Relaxed structures from a DFT study of these cases:
- an N vacancy with added 2 H near the interface of SiO2 on the polar faces of Al0.25Ga0.75N
- an N vacancy near the interface of SiO2 on the polar faces of Al0.25Ga0.75N

They can include metastable forms and reference structures, such as a clean host or a free molecule. Learned potentials proposed many of the starting structures, and made any amorphous part.

A periodic cell (Al20Ga59H8N74O73Si33, charge +3), relaxed in r2SCAN:
267
Lattice="11.4786 0 0 -0.4415 11.4701 0 0.8757 -0.6175 24.9292" pbc="T T T"
N 8.513 7.167 0.5
N 2.328 8.827 0.457
N 4.648 11.058 0.593
N 9.432 4.151 0.679
N 3.32 5.713 0.725
N 0.181 6.439 0.698
N 5.44 7.933 0.695
N 1.058 3.396 0.837
N 6.262 4.896 0.75
N 10.778 9.556 0.834
N 1.907 0.42 0.871
N 10.404 1.132 0.918
N 7.254 1.905 0.861
N 4.157 2.696 0.947
N 7.812 10.322 0.862
Ga 8.058 5.395 1.227
Ga 1.94 7.025 1.241
Ga 10.319 7.709 1.205
Ga 4.118 9.299 1.198
Al 1.075 10.068 1.245
Ga 6.819 0.087 1.318
Ga 3.769 0.849 1.278
Ga 11.18 4.698 1.321
Ga 7.243 8.511 1.29
Al 0.619 1.662 1.436
Ga 9.047 2.389 1.38
Ga 2.807 3.973 1.403
Al 5.043 6.174 1.366
Al 9.523 10.858 1.411
Ga 5.936 3.168 1.472
N 8.075 5.453 3.231
N 2 7.023 3.244
N 10.316 7.733 3.203
N 1.13 9.997 3.183
N 6.81 0.106 3.301
N 3.755 0.87 3.291
N 0.659 1.66 3.312
N 9.014 2.417 3.341
N 2.836 4.006 3.35
N 11.207 4.7 3.282
N 5.039 6.231 3.292
N 7.194 8.491 3.269
N 4.144 9.238 3.26
N 9.494 10.81 3.298
N 5.941 3.212 3.397
Ga 1.97 0.337 3.835
Ga 0.199 6.492 3.847
Ga 8.566 7.221 3.846
Al 5.465 7.995 3.848
Al 2.395 8.769 3.841
Ga 10.821 9.511 3.836
Ga 10.363 1.14 3.904
Ga 7.252 1.898 3.929
Ga 4.153 2.678 3.906
Ga 1.063 3.447 3.927
Ga 9.432 4.221 3.9
Al 6.365 4.977 3.875
Al 3.278 5.758 3.869
Ga 7.714 10.294 3.85
Ga 4.611 11.048 3.87
N 1.959 0.357 5.809
N 6.383 4.97 5.786
N 3.246 5.771 5.791
N 0.23 6.47 5.848
N 8.591 7.248 5.818
N 2.412 8.756 5.784
N 10.82 9.532 5.809
N 7.693 10.346 5.832
N 10.362 1.139 5.861
N 7.243 1.875 5.888
N 4.153 2.694 5.874
N 1.032 3.461 5.877
N 9.486 4.239 5.867
N 5.465 8.037 5.851
N 4.643 11.053 5.931
Al 4.122 9.283 6.312
Al 6.862 0.128 6.398
Ga 3.69 0.911 6.39
Ga 9.033 2.431 6.429
Ga 2.803 3.98 6.442
Al 11.225 4.721 6.434
Ga 5.028 6.178 6.383
Al 1.956 7.006 6.407
Ga 10.361 7.759 6.436
Ga 7.31 8.549 6.375
Ga 1.088 10.056 6.446
Ga 9.497 10.811 6.421
Ga 0.652 1.649 6.458
Ga 5.942 3.2 6.461
Ga 8.127 5.481 6.49
N 11.233 4.702 8.332
N 1.985 7.006 8.337
N 4.187 9.267 8.291
N 6.851 0.144 8.354
N 3.703 0.92 8.419
N 0.706 1.602 8.425
N 9.022 2.42 8.369
N 5.907 3.255 8.445
N 2.854 3.947 8.398
N 5.092 6.233 8.433
N 10.324 7.799 8.403
Al 5.505 8.004 8.445
N 7.236 8.531 8.392
N 1.126 10.123 8.444
N 9.494 10.799 8.379
N 8.067 5.48 8.463
Ga 4.615 11.097 8.51
Ga 10.36 1.139 8.95
Al 4.16 2.708 8.938
Ga 0.164 6.494 8.935
Ga 7.258 1.964 8.987
Ga 1.067 3.422 9.031
Ga 9.465 4.21 8.991
Ga 3.308 5.715 9.023
Ga 2.419 8.792 8.954
Ga 7.731 10.309 8.981
Al 1.999 0.396 9.07
Al 6.361 4.983 9.128
Ga 8.572 7.26 9.089
Ga 10.827 9.56 9.06
N 4.125 2.726 10.78
N 10.328 1.164 10.861
N 9.473 4.174 10.906
N 0.199 6.537 10.867
N 2.442 8.736 10.909
N 7.761 10.308 10.92
N 7.296 1.994 10.973
N 1.017 3.346 10.99
N 3.253 5.759 11.022
N 8.552 7.289 11.036
N 2.04 0.425 11.058
N 6.322 4.979 11.113
N 10.877 9.598 11.078
Al 1.918 6.987 11.198
Al 9.102 2.467 11.539
Ga 11.233 4.729 11.531
H 4.243 11.013 11.466
Ga 7.21 0.276 11.648
Al 0.563 1.586 11.585
Ga 5.83 3.126 11.591
Ga 1.185 10.083 11.632
Ga 9.545 10.872 11.551
Ga 3.753 1.121 11.7
Ga 2.759 3.933 11.653
Ga 8.185 5.449 11.66
Ga 10.374 7.758 11.762
Ga 7.333 8.585 11.78
Ga 4.957 6.143 11.96
N 5.337 8.16 12.031
Al 3.813 9.286 12.038
O 5.023 1.909 13.031
H 5.531 8.132 13.047
O 11.651 0.939 13.168
O 9.246 2.116 13.222
H 2.864 3.793 13.166
O 2.501 9.764 13.24
O 6.819 -0.27 13.263
O 11.378 5.183 13.268
H 10.533 7.884 13.278
O 8.687 5.255 13.364
O 7.665 8.872 13.551
O 4.914 5.851 13.755
O 9.014 11.073 13.755
Si 10.246 1.099 13.982
Si 7.493 10.36 14.119
Si 10.068 5.247 14.206
O 3.244 7.661 14.54
Si 5.139 2.259 14.672
O 6.349 3.358 14.735
Si 2.921 9.224 14.797
O 4.343 9.98 14.892
Si 4.038 6.299 15.043
O 3.667 2.737 15.115
O 10.129 3.977 15.19
O 10.054 6.55 15.188
O 2.856 5.225 15.326
O 5.521 0.97 15.539
O 10.562 1.454 15.508
O 6.841 10.468 15.591
O 1.098 3.186 15.713
O 7.696 5.586 15.848
Si 2.616 3.717 15.882
O 1.864 9.477 15.948
Si 5.28 10.88 15.884
Si 11.006 2.947 16.045
Si 7.066 4.075 16.04
Si 8.889 6.654 16.298
O 4.923 6.607 16.391
O 8.578 8.25 16.529
O 8.072 3.014 16.726
O 10.874 9.615 16.66
O 5.831 4.279 17.07
Si 0.887 9.352 17.265
O 4.744 10.537 17.346
O 2.945 3.703 17.435
Si 9.423 9.368 17.372
O 10.543 3.067 17.592
O 8.567 10.726 17.617
Si 5.508 5.745 17.691
O 9.392 6.14 17.745
O 1.005 7.887 17.966
Si 8.983 2.953 18.087
O 1.34 10.508 18.317
O 6.851 6.254 18.484
Si 3.063 4.553 18.793
O 4.329 5.57 18.763
Si 8.401 0.011 18.945
O 8.8 1.564 18.859
Si 8.358 5.755 18.939
O 9.835 8.899 18.869
Si 4.841 10.993 18.91
O 1.759 5.489 18.977
O 6.823 -0.105 19.095
O 4.41 0.875 19.126
O 8.482 4.141 19.078
Si 1.334 7.012 19.318
O 4.375 9.709 19.792
Si 1.607 -0.41 19.852
O 3.301 3.395 19.871
O 2.576 7.745 20.046
O 2.05 1.127 20.068
Si 3.526 1.82 20.13
Si 9.874 9.824 20.216
O 8.847 6.47 20.295
O 11.529 6.857 20.305
O 8.565 10.754 20.262
O 11.106 10.859 20.266
Si 3.22 9.06 20.731
O 2.065 10.186 20.867
Si 10.131 7.1 21.064
O 9.956 8.688 21.342
O 4.338 1.878 21.522
O 5.832 -0.252 22.054
O 3.655 8.647 22.247
Si 5.278 1.151 22.587
O 10.09 6.433 22.571
O 5.37 4.176 23.23
O 6.16 8.63 23.157
O 11.507 4.26 23.271
O 1.566 7.306 23.257
O 6.469 1.928 23.379
O 10.212 1.899 23.387
O 8.804 4.103 23.396
O 2.772 4.684 23.354
O 7.402 6.235 23.411
O 1.585 0.869 23.49
O 4.69 6.604 23.549
Ga 6.046 10.369 23.491
O 8.228 -0.568 23.592
O 8.73 8.311 23.612
Si 2.721 8.363 23.553
O 10.366 10.329 23.63
O 4.181 0.611 23.744
Ga 7.041 3.713 23.706
Ga 1.208 5.56 23.657
Si 8.96 6.722 23.688
O 2.024 9.843 23.716
Ga 11.314 0.58 23.849
Si 10.235 3.449 23.783
Si 4.224 5.065 23.841
Si 6.161 7.23 23.834
Si 2.75 -0.066 24.031
Si 8.89 9.844 24.007
H 1.962 2.772 24.74
H 11.597 9.031 24.741
H 8.095 1.261 24.763
H 5.131 2.122 24.861

A periodic cell (Al20Ga59H8N74O73Si33, net moment 1 μB), relaxed in r2SCAN:
267
Lattice="11.4786 0 0 -0.4415 11.4701 0 0.8757 -0.6175 24.9292" pbc="T T T"
N 2.277 8.842 0.42
N 8.467 7.184 0.497
N 4.597 11.061 0.558
N 9.376 4.163 0.656
N 6.217 4.901 0.717
N 3.271 5.723 0.692
N 0.133 6.45 0.671
N 5.4 7.933 0.658
N 1.851 0.418 0.839
N 7.196 1.911 0.836
N 1.009 3.4 0.816
N 10.731 9.563 0.813
N 7.758 10.326 0.818
N 10.351 1.14 0.901
N 4.104 2.704 0.925
Ga 8.003 5.407 1.235
Ga 1.894 7.034 1.235
Ga 10.269 7.714 1.21
Ga 4.07 9.298 1.185
Al 1.028 10.069 1.249
Ga 6.766 0.091 1.313
Ga 3.717 0.854 1.273
Ga 11.129 4.704 1.306
Ga 7.189 8.519 1.287
Al 0.57 1.664 1.428
Ga 8.986 2.398 1.368
Ga 2.758 3.983 1.398
Al 4.993 6.178 1.351
Al 9.464 10.859 1.396
Ga 5.88 3.178 1.467
N 8 5.453 3.22
N 1.946 7.018 3.228
N 10.246 7.724 3.186
N 7.124 8.488 3.23
N 4.078 9.231 3.19
N 1.075 9.989 3.169
N 6.745 0.101 3.266
N 3.697 0.864 3.251
N 0.603 1.657 3.292
N 8.944 2.418 3.311
N 2.779 4.007 3.332
N 11.144 4.698 3.253
N 4.975 6.225 3.255
N 9.42 10.802 3.269
N 5.873 3.219 3.378
Ga 1.921 0.335 3.843
Ga 0.139 6.487 3.844
Al 5.389 7.993 3.84
Ga 10.755 9.506 3.822
Ga 10.294 1.136 3.879
Ga 7.177 1.893 3.923
Ga 4.089 2.664 3.915
Ga 1.006 3.45 3.921
Ga 9.365 4.221 3.89
Al 6.283 4.983 3.901
Al 3.232 5.753 3.889
Ga 8.482 7.226 3.859
Al 2.354 8.764 3.85
Ga 7.633 10.279 3.862
Ga 4.542 11.027 3.873
N 1.905 0.344 5.793
N 10.282 1.129 5.811
N 9.414 4.234 5.836
N 6.28 4.979 5.8
N 3.198 5.756 5.798
N 0.159 6.458 5.819
N 8.481 7.247 5.81
N 5.371 8.032 5.756
N 2.376 8.743 5.782
N 10.74 9.513 5.769
N 7.591 10.308 5.812
N 4.568 11.016 5.843
N 7.153 1.868 5.858
N 4.075 2.658 5.857
N 0.97 3.461 5.854
Al 6.747 0.104 6.391
Ga 3.672 0.85 6.437
Ga 0.579 1.639 6.419
Ga 8.948 2.42 6.402
Al 11.153 4.708 6.428
Al 1.897 6.988 6.401
Ga 10.263 7.737 6.407
Al 4.107 9.269 6.422
Ga 1.021 10.028 6.411
Ga 9.395 10.794 6.371
Ga 5.844 3.197 6.481
Ga 2.755 3.96 6.465
Ga 8.038 5.466 6.487
Ga 4.97 6.254 6.494
Ga 7.137 8.509 6.452
N 6.787 0.141 8.268
N 8.949 2.419 8.318
N 11.151 4.682 8.315
N 1.899 6.971 8.306
N 9.393 10.785 8.3
N 3.647 0.875 8.398
N 0.605 1.596 8.355
N 2.789 3.908 8.418
N 7.98 5.439 8.44
N 10.219 7.75 8.351
N 7.084 8.481 8.419
N 4.143 9.266 8.356
N 1.012 10.079 8.381
N 5.798 3.231 8.45
N 5.01 6.26 8.496
Ga 10.261 1.116 8.899
Ga 0.085 6.477 8.921
Ga 2.35 8.766 8.903
Ga 7.627 10.282 8.913
Ga 4.605 11.095 8.942
Al 1.909 0.375 8.957
Ga 7.186 1.937 8.952
Al 4.068 2.632 9.018
Ga 0.991 3.397 9.017
Ga 9.38 4.188 8.994
Ga 3.227 5.693 9.05
Ga 10.683 9.524 8.962
Al 6.268 4.961 9.134
Ga 8.458 7.23 9.066
Al 5.371 8.027 9.139
N 1.832 0.368 10.842
N 10.205 1.13 10.799
N 11.565 6.497 10.842
N 7.637 10.274 10.827
N 7.229 1.943 10.891
N 4.012 2.579 10.874
N 9.383 4.126 10.912
N 2.254 8.701 10.856
N 0.936 3.304 10.968
N 3.141 5.73 11.047
N 8.457 7.226 11.005
N 10.658 9.544 10.953
N 6.258 4.942 11.105
N 5.266 8.092 11.12
Ga 0.968 10.056 11.239
Al 1.789 6.953 11.262
Ga 6.805 0.151 11.367
Al 0.449 1.524 11.471
Al 8.974 2.392 11.51
Ga 11.15 4.68 11.509
Ga 9.351 10.851 11.479
Ga 5.779 3.077 11.578
Ga 7.148 8.533 11.628
Ga 2.694 3.871 11.676
Ga 8.118 5.411 11.691
Ga 10.235 7.731 11.707
H 3.918 10.831 11.662
Ga 4.924 6.213 11.841
Ga 3.432 1.005 11.876
Al 3.799 9.11 11.872
O 6.7 -0.283 13.099
O 11.606 0.882 13.064
O 5.445 2.199 13.136
O 9.258 2.17 13.208
H 2.748 3.814 13.199
O 11.414 5.184 13.232
H 10.464 7.889 13.212
H 3.086 0.861 13.356
O 8.738 5.318 13.394
O 2.888 8.923 13.356
O 7.523 8.861 13.386
O 8.931 11.08 13.617
O 4.931 6.274 13.676
Si 10.228 1.084 13.893
Si 7.379 10.364 13.924
Si 10.133 5.257 14.205
Si 5.389 2.41 14.72
O 6.489 3.579 14.995
Si 3.129 9.136 14.957
O 4.204 10.336 15.005
O 3.87 2.769 15.153
O 10.266 3.987 15.2
Si 4.325 6.326 15.178
O 10.187 6.542 15.229
O 3.082 5.262 15.273
O 10.669 1.443 15.404
O 3.711 7.772 15.538
O 6.86 10.461 15.451
O 5.812 1.138 15.619
O 1.273 3.201 15.634
Si 2.791 3.76 15.821
O 1.813 9.473 15.845
Si 5.377 11.023 15.875
Si 11.182 2.911 15.953
O 7.972 5.471 16.106
Si 7.32 3.981 16.305
O 5.379 6.167 16.423
Si 9.095 6.627 16.406
O 8.655 8.197 16.592
O 10.873 9.673 16.716
O 8.364 2.85 16.795
Si 0.929 9.393 17.202
O 3.085 3.791 17.394
Si 9.437 9.36 17.421
O 5.033 10.642 17.399
O 10.835 2.963 17.549
O 6.255 4.043 17.538
O 8.513 10.671 17.7
Si 5.805 5.561 17.878
O 9.674 6.215 17.866
O 1.034 7.958 17.991
Si 9.308 2.861 18.125
O 1.424 10.559 18.241
O 7.105 6.182 18.676
Si 3.195 4.608 18.764
O 4.519 5.551 18.845
Si 5.43 -0.373 18.947
O 1.915 5.579 18.921
O 9.863 8.874 18.912
O 9.126 1.505 18.968
Si 8.646 5.71 19.02
Si 8.505 0.022 19.053
O 4.469 0.928 19.11
O 8.86 4.098 19.087
O 6.927 0.105 19.281
Si 1.461 7.08 19.302
Si 1.677 -0.376 19.771
O 3.326 3.433 19.846
O 4.507 9.796 19.813
O 2.083 1.17 20
O 2.724 7.825 19.982
Si 3.558 1.861 20.092
Si 9.973 9.802 20.242
O 11.18 10.866 20.198
O 9.083 6.395 20.41
O 11.73 6.86 20.383
O 8.642 10.699 20.35
Si 3.323 9.138 20.709
O 2.15 10.248 20.799
Si 10.334 7.098 21.15
O 10.159 8.69 21.378
O 4.333 1.905 21.506
O 5.778 -0.25 22.07
O 3.665 8.695 22.245
Si 5.243 1.163 22.587
O 10.214 6.474 22.68
O 6.166 8.632 23.124
O 5.336 4.179 23.209
O 1.565 7.312 23.204
O 8.775 4.11 23.344
O 11.498 4.228 23.262
O 2.74 4.713 23.313
O 6.442 1.938 23.363
O 10.162 1.906 23.363
O 7.415 6.254 23.379
O 8.184 -0.559 23.548
O 1.534 0.884 23.462
O 4.685 6.606 23.505
O 8.732 8.33 23.543
Si 2.692 8.39 23.525
Ga 6.001 10.364 23.5
Ga 1.166 5.575 23.642
O 10.321 10.355 23.602
O 4.119 0.648 23.723
Ga 7.012 3.726 23.698
Si 8.968 6.75 23.689
O 1.977 9.865 23.65
Ga 11.268 0.598 23.847
Si 10.196 3.455 23.766
Si 4.192 5.079 23.815
Si 6.154 7.232 23.807
Si 2.698 -0.052 24.007
Si 8.847 9.86 23.975
H 8.03 1.267 24.739
H 1.913 2.775 24.72
H 11.555 9.032 24.72
H 5.071 2.137 24.842

A periodic cell (Al20Ga59H8N74O73Si33, net moment 1 μB), relaxed in r2SCAN:
267
Lattice="11.4786 0 0 -0.4415 11.4701 0 0.8757 -0.6175 24.9292" pbc="T T T"
N 2.286 8.859 0.419
N 8.477 7.202 0.502
N 4.611 11.078 0.55
N 9.387 4.179 0.651
N 6.228 4.918 0.711
N 3.283 5.74 0.687
N 0.143 6.466 0.67
N 5.412 7.953 0.654
N 1.861 0.432 0.841
N 7.209 1.928 0.831
N 1.02 3.415 0.815
N 10.743 9.58 0.817
N 7.773 10.345 0.816
N 10.364 1.154 0.899
N 4.115 2.721 0.916
Ga 8.015 5.422 1.233
Ga 1.905 7.05 1.234
Ga 10.282 7.731 1.214
Ga 4.081 9.317 1.183
Ga 6.778 0.108 1.31
Ga 3.731 0.87 1.267
Ga 11.139 4.72 1.305
Al 5.006 6.196 1.346
Ga 7.199 8.54 1.29
Al 1.039 10.084 1.257
Al 0.582 1.68 1.43
Ga 8.999 2.414 1.366
Ga 2.771 3.999 1.394
Al 9.476 10.875 1.403
Ga 5.892 3.194 1.462
N 3.711 0.883 3.244
N 11.156 4.717 3.25
N 8.017 5.469 3.215
N 4.991 6.243 3.248
N 1.96 7.038 3.223
N 10.263 7.743 3.19
N 7.139 8.506 3.232
N 4.092 9.249 3.184
N 1.089 10.006 3.174
N 6.76 0.116 3.261
N 0.615 1.674 3.294
N 8.96 2.435 3.309
N 2.792 4.026 3.326
N 9.434 10.818 3.275
N 5.889 3.236 3.372
Ga 1.939 0.354 3.842
Ga 0.156 6.504 3.846
Al 5.403 8.012 3.84
Ga 10.769 9.524 3.831
Ga 10.307 1.152 3.884
Ga 7.192 1.908 3.917
Ga 4.104 2.682 3.911
Ga 1.019 3.47 3.916
Ga 9.381 4.239 3.892
Al 6.301 5.001 3.894
Al 3.247 5.773 3.881
Ga 8.498 7.242 3.858
Al 2.373 8.783 3.852
Ga 7.645 10.297 3.867
Ga 4.555 11.045 3.871
N 1.925 0.365 5.791
N 10.296 1.144 5.818
N 7.172 1.882 5.847
N 0.981 3.483 5.848
N 9.433 4.251 5.838
N 6.304 4.999 5.79
N 3.213 5.781 5.785
N 0.182 6.476 5.821
N 8.503 7.261 5.808
N 5.388 8.05 5.754
N 2.4 8.764 5.782
N 10.758 9.532 5.782
N 7.604 10.325 5.817
N 4.581 11.037 5.832
N 4.092 2.682 5.851
Al 6.751 0.123 6.397
Ga 3.696 0.87 6.442
Ga 0.598 1.66 6.407
Ga 8.958 2.438 6.403
Ga 2.767 3.989 6.448
Al 11.17 4.73 6.438
Al 1.92 7.013 6.405
Ga 10.285 7.747 6.407
Ga 7.154 8.52 6.446
Al 4.133 9.297 6.437
Ga 1.049 10.047 6.407
Ga 9.404 10.809 6.381
Ga 5.872 3.214 6.464
Ga 8.059 5.482 6.49
Ga 4.985 6.266 6.485
N 6.779 0.157 8.262
N 0.621 1.622 8.342
N 8.96 2.437 8.32
N 11.169 4.708 8.332
N 1.927 7.005 8.31
N 9.4 10.798 8.324
N 3.661 0.92 8.393
N 5.837 3.249 8.422
N 2.791 3.953 8.393
N 8.011 5.455 8.447
N 10.25 7.756 8.351
N 7.109 8.481 8.411
N 4.184 9.292 8.364
N 1.048 10.101 8.38
N 5.026 6.254 8.475
Al 1.926 0.408 8.932
Ga 10.285 1.152 8.873
Ga 0.129 6.502 8.944
Ga 2.404 8.794 8.917
Ga 10.726 9.528 8.926
Ga 7.598 10.295 8.893
Ga 7.199 1.936 8.968
Al 4.092 2.701 8.954
Ga 1.012 3.419 9.017
Ga 9.4 4.195 9.012
Al 6.294 4.97 9.12
Ga 3.241 5.722 9.063
Ga 8.488 7.246 9.069
Al 5.394 8.011 9.126
Ga 4.611 11.133 9.066
N 1.87 0.406 10.84
N 10.245 1.149 10.784
N 4.05 2.735 10.802
N 7.569 10.284 10.832
N 7.225 1.886 10.909
N 9.41 4.1 10.941
N 0.147 6.535 10.871
N 2.351 8.765 10.878
N 10.703 9.557 10.919
N 0.954 3.317 10.969
N 8.502 7.24 11.016
N 6.31 4.926 11.091
N 3.158 5.757 11.066
N 5.329 7.959 11.076
Ga 1.021 10.082 11.221
Ga 9.338 10.847 11.238
Ga 6.515 0.05 11.274
Al 1.846 7.02 11.344
Ga 3.728 0.94 11.473
Al 0.484 1.539 11.5
Al 8.967 2.345 11.523
Ga 5.82 3.083 11.543
Ga 11.182 4.7 11.508
Ga 7.148 8.521 11.607
Ga 2.713 3.891 11.671
Ga 8.147 5.412 11.678
Ga 10.274 7.754 11.708
Ga 4.97 6.157 11.833
Al 3.941 8.969 11.971
H 4.784 10.27 12.352
O 11.607 0.872 13.08
O 5.414 2.214 13.125
O 7.113 0.083 13.168
O 9.177 1.968 13.232
H 2.738 3.797 13.192
O 11.399 5.191 13.241
H 10.468 7.942 13.218
H 7.425 0.987 13.366
O 8.713 5.312 13.4
O 2.859 8.631 13.363
O 7.399 8.972 13.364
O 4.987 6.257 13.685
Si 10.262 1.001 13.978
Si 7.501 10.381 14.079
O 9.036 10.989 14.05
Si 10.111 5.252 14.202
Si 5.313 2.409 14.713
Si 3.098 9.02 14.934
O 4.067 10.323 14.913
O 6.44 3.538 15.029
O 3.796 2.768 15.122
O 10.218 3.96 15.172
Si 4.383 6.316 15.189
O 10.169 6.521 15.241
O 3.1 5.296 15.266
O 10.744 1.467 15.445
O 6.703 10.401 15.477
O 5.711 1.092 15.561
O 3.842 7.781 15.603
O 1.247 3.306 15.66
Si 2.778 3.808 15.821
O 1.78 9.334 15.821
Si 5.216 10.98 15.843
Si 11.174 2.953 15.971
O 7.958 5.427 16.114
Si 7.294 3.945 16.327
O 5.405 6.096 16.447
Si 9.071 6.591 16.412
O 8.619 8.162 16.571
O 10.863 9.607 16.698
O 8.349 2.811 16.789
Si 0.914 9.329 17.19
O 3.126 3.805 17.382
Si 9.422 9.319 17.392
O 4.833 10.616 17.358
O 10.813 3.006 17.562
O 6.261 3.999 17.586
O 8.523 10.652 17.637
Si 5.805 5.518 17.917
O 9.654 6.19 17.872
O 1.016 7.919 18.015
Si 9.288 2.843 18.126
O 1.414 10.522 18.2
O 7.099 6.157 18.704
Si 3.189 4.588 18.774
Si 5.37 -0.398 18.908
O 9.107 1.471 18.942
O 1.902 5.548 18.924
O 4.518 5.52 18.883
O 9.817 8.83 18.889
Si 8.481 -0.012 18.987
Si 8.639 5.683 19.037
O 6.895 0.046 19.142
O 4.456 0.927 19.114
O 8.832 4.069 19.096
Si 1.459 7.047 19.32
Si 1.645 -0.419 19.733
O 3.276 3.399 19.841
O 4.476 9.789 19.809
O 2.064 1.12 19.987
O 2.737 7.776 19.987
Si 3.527 1.834 20.097
O 11.137 10.842 20.128
Si 9.932 9.776 20.205
O 8.593 10.664 20.296
O 9.091 6.361 20.423
O 11.734 6.842 20.407
Si 3.301 9.111 20.703
O 2.091 10.184 20.767
Si 10.332 7.088 21.159
O 10.137 8.682 21.355
O 4.301 1.892 21.511
O 5.798 -0.234 22.052
O 3.659 8.704 22.242
Si 5.244 1.169 22.579
O 10.22 6.487 22.694
O 6.172 8.648 23.113
O 5.346 4.2 23.199
O 1.564 7.327 23.207
O 6.44 1.955 23.348
O 8.783 4.115 23.336
O 11.507 4.242 23.255
O 2.75 4.733 23.308
O 10.178 1.918 23.359
O 7.425 6.271 23.38
O 8.199 -0.543 23.541
O 1.55 0.901 23.462
O 4.696 6.625 23.503
O 8.74 8.349 23.544
Si 2.692 8.405 23.529
Ga 6.015 10.382 23.49
Ga 1.174 5.588 23.642
O 1.978 9.88 23.646
O 10.335 10.369 23.59
O 4.137 0.639 23.723
Ga 7.019 3.74 23.692
Si 8.975 6.77 23.699
Ga 11.284 0.611 23.848
Si 10.206 3.467 23.761
Si 4.202 5.097 23.811
Si 6.164 7.252 23.804
Si 2.707 -0.042 24.011
Si 8.862 9.879 23.974
H 8.047 1.283 24.734
H 1.922 2.787 24.719
H 11.567 9.051 24.725
H 5.085 2.154 24.832
